First-principles data

Within r2SCAN on HSE06 geometries, Ba$_{Hf}$-Ta$_{Hf}$ in m-HfO$_2$ (charge 0, spin 1/2, about C1 symmetry, nucleus: Hf with 7 O at 1.97 to 2.45 Å, 2.27 Å from the atom with the most spin) (remark: this charge is never the stable one) is found to have an integrated spin magnetization in the atom's Voronoi volume of -0.012 electrons. Si$_{Ge}$-Si$_{Ge}$ in hexagonal GeO$_2$ (charge 0, C1 symmetry, atom: one of the defect's two Si, with 4 O as neighbours) was studied in DFT (r2SCAN), where its Einstein frequency along the stiffest axis (all other atoms fixed) equals 684 cm⁻¹, its single-atom vibrational frequency along the axis of intermediate stiffness with all other atoms frozen equals 662 cm⁻¹ and its lowest vibrational wavenumber from the single-atom partial Hessian (all other atoms frozen) equals 646 cm⁻¹. Within r2SCAN+rVV10//rev-vdW-DF2, the reaction MoCpN* + H* → MoN* + CpH* on Mo/N-terminated β-Mo2N(001) (remark: the same calculation in rev-vdW-DF2 missed its lab check; only an estimate, as no saddle converged) is found to have an energy barrier measured from the isolated adsorbed reactants of 2.73 eV. the first transition state in the aqueous cleavage of the Si-O bond of Si(OH)3-OSO2OH (a cluster model of SiO2 in sulfuric acid) by water (helped by NH3) (3 further explicit waters, etchant at 1 mol/L, associative path; at this point: Si-O forms) was studied in B3LYP-D4/C-PCM, where its length of the Si–O bond to the leaving group equals 1.729 Å, its modulus of the imaginary frequency ω$_i$ equals 145 cm⁻¹, its forming Si–O bond distance equals 2.347 Å and its angle of the bond being formed to the leaving-group bond equals 176 deg. Within PBEsol with a finer k-mesh on r2SCAN+rVV10 geometries, a ferroelectric o-phase (Pca21) HfO$_2$ (111) layer between two grounded Ru (0001) contacts (6 cation planes thick, hcp Ru strained to fit the film, abrupt single-domain model, polarization counted from cubic fluorite, with 1/2 O removed and 1/2 F added for each outermost cation at its top interface, at the top electrode) (remark: the same calculation in r2SCAN+rVV10 missed its lab check; includes any change in the interface's bonding) is found to have a change in electron Schottky barrier height on polarization reversal (P away from minus toward the electrode) of -0.31 eV. A Ti atom (bonded to 5 N at 2.07 to 2.12 Å and 1 O at 2.08 Å; bonded to the added O; 2.2 Å into the electrode from the electrode's outer plane against the amorphous HfO2) at O on N's site (in the electrode's outer plane against the amorphous HfO2) in a stack of amorphous HfO2 and amorphous SiO2 between TiN(001) electrodes with 1.7 more O per nm² was studied in PBEsol ΔSCF on r2SCAN geometries (remark: atoms' shifts narrowly missed their lab check; one small model of the interface; the stack has a lower, rebuilt form), where its Ti 2p3/2 CEBE (zero at E$_F$, scale calibrated to one measured line) equals 455.56 eV, its Ti 2p XPS chemical shift from the mean line of the electrode interior in the defect-free stack equals -0.01 eV, its initial-state contribution to the Ti 2p core-level shift relative to the mean line position inside the electrode without the defect equals 0.03 eV and its ΔE$_B$(Ti 2p), final-state component, with zero at the mean line inside the electrode of the defect-free stack equals -0.04 eV. Within r2SCAN molecular dynamics, one impact of a neutral 25 eV Ar atom on clean amorphous Al$_2$O$_3$ surface (0° off-normal, 0 K slab, initial line of flight 0.79 Å from O (z = 0.6 Å) and 0.88 Å from Al (z = 1.2 Å), depth z positive into the slab from the outermost host atom) (remark: one trajectory, not a mean; a learned potential made the glass) is found to have a total kinetic energy of the slab atoms after 56.5 fs of 10.36 eV, a total kinetic energy of the slab atoms after 78 fs of 11.27 eV, a total kinetic energy of the slab atoms after 99.2 fs of 9.96 eV, a total kinetic energy of the slab atoms after 122.4 fs of 9.10 eV, a total kinetic energy of the slab atoms after 143.9 fs of 10.31 eV and a total kinetic energy of the slab atoms after 167 fs of 8.97 eV. CO loss from adsorbed Ir(hfac)(CO)$_2$, Ir(hfac)(CO)$_2$* → Ir(hfac)(CO)* + CO*, on Ir(211) at an B precoverage of 2.2 nm⁻² (1.82 nm² cell, hfac: hexafluoroacetylacetonate) was studied in r2SCAN+rVV10//rev-vdW-DF2 (remark: the same calculation in rev-vdW-DF2 missed its lab check on clean surfaces' barriers), where its activation energy from the adsorbed reactant equals 0.14 eV and its transition-state energy relative to the gas-phase reactant equals -3.75 eV. the reaction Al(N(CH3)2)2(acac)* → Al(N(CH3)2)2* + acac* on Al-terminated NiAl(100) (acac: acetylacetonate) was studied in harmonic transition-state theory on optB88-vdW//rev-vdW-DF2 (remark: the same calculation in rev-vdW-DF2 missed its lab check on barriers; DFT didn't follow the whole path), where its log10(k$_f$/s⁻¹) at 200 °C equals 1.9, its log10(k$_f$/s⁻¹) at 300 °C equals 3.9, its log10(k$_f$/s⁻¹) at 400 °C equals 5.3, its log10 of the reverse rate constant in s⁻¹ at 300 °C, per site at unit coverages equals 3.6 and its log10 of the probability of reaction per surface impingement from the gas at 300 °C equals 0.0. Within PBEsol on rescaled r2SCAN geometries, interstitial H paired with Cu substituting for Mo in Mo (Im$\bar{3}$m) (108-atom host supercell) (remark: not checked against measurements) is found to have an E$_b$ of the most stable configuration found (E$_b$ > 0 for attraction) of 0.415 eV. The band of the Hf-N stretch of N bonded to two C and Hf (mixed with the rock of CH3 bonded to N; symmetric N-C stretch of CH3 bonded to N; 2 modes per cell) at the reacting site after the step B-O-H* + Hf(NMe2)4 → B-O-Hf(NMe2)3* + HNMe2 (earlier: BCl3 binds at O-H and loses Cl as HCl, then H2O replaces the grafted group's Cl with OH, releasing HCl (twice)) on α-cristobalite SiO$_2$(101) slab bearing 4.9 single silanols (≡Si-OH) per square nanometer of surface (1.6 nm² surface cell) was studied in r2SCAN+rVV10 (remark: not checked against measurements; the product may have lower forms), where its out-of-plane IR intensity per cell equals 37 km/mol. An Al atom (bonded to 5 O at 1.79 to 2.12 Å; bonded to the added O; 2.7 Å into the amorphous Al2O3 from the interface) at interstitial O (charge 0; 2.9 Å into the amorphous Al2O3 from the interface) in a stack of amorphous Al2O3 on amorphous InGa3Zn2O8 was studied in r2SCAN ΔSCF on HSE06 geometries (remark: atoms' shifts narrowly missed their lab check; one small model of the interface; includes a wider rearrangement of the stack; the frozen core made Al's shifts 12% off in test molecules), where its ΔE$_B$(Al 2p) referenced to the average line position inside the a-Al$_2$O$_3$ layer without the defect equals -0.07 eV. A C atom (bonded to H, 2 C and Pt) of intact adsorbed Pt(MeCp)Me3 on bare Rh(111) (coverage 1.01 per nm²) was studied in r2SCAN ΔSCF on r2SCAN+rVV10 geometries (remark: its lab check passed, but had no case like this; partly dissociated, with a bond stretched by over 18%), where its binding energy of the C 1s photoemission line (zero at the Fermi level, calibrated using one measured line) equals 283.40 eV. the reaction of F⁻ with the SiH$_2$(SiH$_2$)$_5$ ring in water breaking its SiH$_2$-SiH$_2$ Si-Si bond (cluster model of amorphous Si) (3 additional explicit H₂O, etchant at 1 mol L⁻¹, associative reaction path) was studied in ωB97M-V/C-PCM//B3LYP-D4 (remark: this method missed its lab check), where its Δ‡G at 25 °C (greatest increase from the reactants or any preceding local minimum) equals 85.1 kJ mol⁻¹ and its log10 of the Eyring rate constant per bond (s⁻¹) at 25 °C and 1 M etchant equals -2.1. a single Ti atom adsorbed at the B step edge (triangular microfacet) of Co(0001) was studied in transition-state theory on r2SCAN+rVV10 with RPBE's prefactor (remark: this method missed its lab check on barriers; the search for paths was incomplete; only a scale, as the barrier is under 3 kT), where its edge-diffusion jump rate per path along the base of the step at 100 °C equals 1.3e+11 s⁻¹, its edge-diffusion jump rate per path along the base of the step at 250 °C equals 2.9e+11 s⁻¹ and its edge-diffusion jump rate per path along the base of the step at 400 °C equals 4.4e+11 s⁻¹. Within LC-ωPBE-D3(BJ)/SMD//B3LYP-D4, cleavage of Ge-O in Ge(OH)$_3$-OGe(OH)$_3$ by HOOC-COOH in water, Ge(OH)$_3$-OGe(OH)$_3$ being a cluster model of GeO$_2$ (3 additional explicit H₂O, etchant at 1 mol L⁻¹, associative reaction path) (remark: this method missed its lab check) is found to have a fourth transition-state free energy with respect to infinitely separated reactants (hydrogen transfer, 25 °C) of 20.0 kJ mol⁻¹, a free energy of the adduct INT4 relative to the isolated reactants at 25 °C of 15.6 kJ mol⁻¹, a free energy ΔG of the fifth activated complex (2 hydrogen transfers) relative to the separate reactants at 25 °C of 28.1 kJ mol⁻¹, a relative free energy ΔG of the adduct IM5 at 25 °C (separated reactants taken as zero) of 21.9 kJ mol⁻¹ and a ΔG(separated reactants → product complex) at 25 °C of 14.3 kJ mol⁻¹. Within DFT (r2SCAN), an O atom (bonded to 1 In and 2 Ga; to 2 In and 1 Ga without the defect; 3.24 Å from the defect) at interstitial H (charge +1; as a hydroxyl; nearest metals Ga at 2.5 Å, In at 2.6 Å, Ga at 2.6 Å, Ga at 2.7 Å and In at 2.8 Å) in indium gallium oxide (amorphous, 1 In per 1 Ga) (remark: not checked against measurements; a learned potential made the glass; includes a lasting rearrangement of the glass; without the cell's charged background, about 0.2 eV higher per unit of positive charge; with the core hole its sign may differ) is found to have an initial-state O 1s binding energy relative to the average for oxygen in the defect-free film of -0.12 eV and an initial-state O 1s core-level shift (CLS) from the same atom's binding energy in the pristine structure of 0.34 eV. Within hybrid DFT (HSE06), an O vacancy with one H 3.2 Å away (charge 0; as H on metal; the missing O was bonded to 2 Ga and 1 Zn; the metals nearest to the vacant site are Ga at 1.8 Å, In at 1.9 Å, Zn at 1.9 Å, Ga at 3.2 Å and Ga at 3.3 Å) in amorphous indium gallium zinc oxide with an atomic ratio of In:Ga:Zn = 2:1:1 (remark: not checked against measurements; a learned potential made the glass) is found to have an excess energy over the mean of the next higher and next lower charge states (positive means never the ground state) of 2.28 eV. Within DFT (r2SCAN), Hg on Ti's site in rutile TiO2 (P42/mnm) (net spin 1 μB at charge -1 and 0 μB at charge -2) (remark: one charge is never the lowest (negative U); depends on the cell's size; such energies were too low in their lab check) is found to have a vertical optical emission energy, conduction band to defect, charge -1 before capture of 1.16 eV. a bilayer of PtSSe (S-Pt-Se from the bottom) midway between AbC AcB and AbC BaC stacking (sites lettered from the bottom, anions in capitals) was studied in HSE06-D3(BJ) on r2SCAN+rVV10 geometries (remark: not checked against measurements), where its electrostatic potential of the top vacuum region relative to the bottom one equals 1414.9 mV. A C atom (bonded to H, C and 2 Co) of intact adsorbed dicobalt hexacarbonyl tert-butylacetylene on unpassivated germanium (100) in the p(2×2) tilted-dimer structure (at a coverage of 0.78/nm²) was studied in HSE06 ΔSCF on r2SCAN+rVV10 geometries (remark: its lab check passed, but had no case like this; partly dissociated, with a bond stretched by over 18%; less sure, as electrons probably drifted into a level that the hole pulls down), where its C 1s binding energy (referenced to the vacuum level of the adsorbate-free surface, calibrated to one measured line) equals 288.68 eV. The reaction Sn-O + H2O → Sn-OH + H-O of one molecule with one Sn-O bond in SnO$_2$ with an amorphous structure (for one 2.22 Å Sn–O linkage taken as typical, its attacked Sn having 7 bonds to O and its outgoing O bridging 3 Sn at 113° and 139° to the linkage, computed at the transition state) was studied in r2SCAN+rVV10 (remark: a learned potential made the glass; the attacked bond doesn't fully break), where its partial charge of the attacked tin from Bader analysis equals 2.53 e, its AIM charge on the departing oxygen atom equals -1.26 e, its Bader charge on the O atom of the molecule equals -1.30 e and its atoms-in-molecules (AIM) net charge of the transferred hydrogen equals 0.59 e. Within ωB97M-V/SMD//B3LYP-D4, the aqueous cleavage of the Ti-N bond of Ti(OH)3-NHTi(OH)3 (a cluster model of the oxidised surface of a nitride of Ti) by HF2⁻ with NH4⁺ (extra explicit H2O: 3, etchant: 1 mol/L, preassociated, pathway: metal binds incoming ligand first) (remark: this method missed its lab check; the change with temperature is unreliable; rough, as its top isn't a saddle; the metal has fewer neighbors than in many solids, so may react far more easily than its film; the metal may hold too few waters; ωB97M-V's barriers on metals are below measured ones; forms with a further bridge, which can be much lower, were left out) is found to have a Δ‡G at 80 °C (greatest increase from the reactants or any preceding local minimum) of 24.0 kJ mol⁻¹ and a log10 of the pseudo-first-order Eyring rate constant per bond in s⁻¹ at 80 °C and 1 mol/L preassociated etchant of 9.3. A surface W atom (bonded to 2 O and 10 W, and to Cl of the adsorbate; 1.1 Å below the adsorbate-free surface's top heavy atom; one of 2 alike) beside the adsorbed product of the step HfCl4 → HfCl3* + Cl* on W(110), with half a layer of O in threefold hollows (2×1) (coverage 0.88 per nm²) was studied in r2SCAN+rVV10 (remark: the product may have lower forms), where its length of the shortest tungsten–oxygen bond equals 2.03 Å, its W-O bond length (max) equals 2.09 Å, its shortest W–W bond equals 2.63 Å, its maximum bond distance r$_{max}$(W–W) equals 3.21 Å and its interatomic distance of the W-Cl bond (substrate to adsorbate) equals 2.97 Å. An O atom (neighbours In at 2.08 Å (which has 5 O), In at 2.09 Å (5 O), In at 2.15 Å (5 O)) in amorphous In-Ga oxide (In:Ga = 1:2) (defect-free, quenched sample 3, 1 eV broadening, energy scale calibrated to ZnO's measured peak) was studied in r2SCAN with half a core hole (remark: not checked against measurements; a learned potential made the glass), where its O K-edge σ$_{abs}$ at peak 1 of 5 equals 1.08 Mb, its maximum cross-section σ$_{max}$ of O K-edge absorption peak 2 of 5 equals 0.75 Mb, its absolute height of the 3rd of 5 oxygen K-edge absorption peaks equals 0.83 Mb, its O K-edge absorption cross section at the 4th of 5 peaks equals 0.72 Mb and its O K-edge absorption cross section at the 5th of 5 peaks equals 0.47 Mb. Within r2SCAN on HSE06 geometries, Pd on Zr's site in monoclinic ZrO2 (P21/c) (charge +1, spin 1/2, about C1 symmetry, nucleus: Zr with 7 O at 2.04 to 2.30 Å, 4.78 Å from the atom with the most spin) (remark: not checked against measurements; a lower, rearranged state exists) is found to have an e²qQ/h (⁹¹Zr) of -27.7 MHz. CH$_3$NC(CH$_2$)NCH$_3$* dissociating to CH$_3$NC(CH$_2$)NCH$_2$* + H* on Al/Cu-terminated θ-CuAl$_2$(101) was studied in optB88-vdW//rev-vdW-DF2 (remark: not checked against measurements), where its reaction energy for separately adsorbed reactants and products equals 0.15 eV. Within hybrid DFT (HSE06), interstitial Pt in Al4Sb3As (P-43m) (an ordered alloy) is found to have a closest platinum–aluminum distance, charge state +1 of 2.49 Å. Within r2SCAN+rVV10 on r2SCAN geometries, interstitial Nb in a-SiN:H with 20 at.% H (q = +1, midgap Fermi level, mean over the most stable site in each supercell) (remark: not checked against measurements; the glass is a bond-switching model) is found to have an incorporation energy with respect to bulk Nb of 1.08 eV and a solution energy with a gas-phase Nb atom as reference of -5.68 eV. Within DFT (r2SCAN), a periodically ordered alloy containing 1 Sb_As per 8 As lattice sites in GaAs (F$\bar{4}$3m) (Ga$_8$As$_7$Sb (F$\bar{4}$3m), uncharged cell, stretched in the [111] direction with all other strains free to relax) is found to have a deformation energy ΔE at 1% strain in tension of 1.0 meV atom⁻¹, a deformation energy ΔE at 2.5% strain in tension of 6.0 meV atom⁻¹, a deformation energy ΔE at 5% strain in tension of 23.0 meV atom⁻¹, a deformation energy ΔE at 7.5% strain in tension of 49.7 meV atom⁻¹, a deformation energy ΔE at 10% strain in tension of 84.2 meV atom⁻¹ and a deformation energy ΔE at 12.5% strain in tension of 124.4 meV atom⁻¹. A Zn atom (with a share of the trapped electrons; neighbours O at 1.91 and 1.91 Å; nearest metal Ga at 2.45 Å; 1.52 Å from the defect) at an O vacancy (charge 0; the missing O was bonded to 1 Ga and 3 Zn; nearest metals Zn at 1.5 Å, Ga at 1.6 Å, Zn at 2.0 Å, Zn at 2.7 Å and Zn at 3.5 Å) in amorphous indium gallium zinc oxide with an atomic ratio of In:Ga:Zn = 1:3:6 was studied in LAK ΔSCF on r2SCAN geometries (remark: not checked against measurements; a learned potential made the glass), where its Zn 2p core-level binding energy shift relative to the Zn average in the defect-free film equals 0.15 eV. Within DFT (PBEsol), a single W adatom on the Ta_0.75Ge_0.25 top layer of Ta(110) (remark: the same calculation in r2SCAN+rVV10 missed its lab check on metal adatoms; the adatom is metastable, as it's lower once it enters or rearranges the surface; the clean slab's structure differs between functionals; the added element's arrangement is assumed) is found to have an adsorption energy relative to the free atom (negative = bound) of -7.291 eV.